Task: estimate the DFT-r2SCAN result for monoclinic Sr3AuZn3 (C2/m).
Answer: resistivity–mean free path product along the worst axis 50.3 ×10⁻¹⁶ Ω m²